First-principles data

dititanium nitride (space group #136), dissolved Cd, rich limits set by the pure elements or spontaneous vacancies, ignoring other compounds by PBEsol on r²SCAN geometries (remark: the same calculation in r2SCAN missed its lab check; this route is in doubt) → Q (V_Ti mechanism, equilibrium, Ti-rich, from the most stable site) 5.50 eV, equilibrium E<sub>a</sub> for Ti-vacancy-assisted diffusion from the ground-state site, N-rich 3.29 eV
titanium diboride (space group #191), dissolved In, rich limits set by the pure elements or spontaneous vacancies, ignoring other compounds by PBEsol on r²SCAN geometries (remark: the same calculation in r2SCAN missed its lab check; may not be converged with the cell's size; this route is in doubt) → Q (V_Ti mechanism, equilibrium, Ti-rich, from the most stable site) 11.21 eV, equilibrium E<sub>a</sub> for Ti-vacancy-assisted diffusion from the ground-state site, B-rich 7.77 eV